Simulation summary

1. cubic Y2O3 [Ia-3], Al on Y's site next to N on O's site, charge 0, spin 1/2, on the Y site with 6 O at a mean 2.28 Å, about C1 symmetry, nucleus: Y with 5 O at 2.23 to 2.34 Å and 1 N at 2.46 Å, 2.46 Å from the atom with the most spin: HSE06 hybrid DFT (remark: the isotropic part lacks core polarization) principal ⁸⁹Y hyperfine value (smallest in size) 5.55 MHz, principal ⁸⁹Y hyperfine value (middle in size) 6.16 MHz, principal ⁸⁹Y hyperfine value (largest in size) 6.55 MHz